AlBNP (C2/m, no. 12) by r2SCAN+rVV10 -> ⟨d⟩ from the Al site to its 2 NNs 1.876 angstrom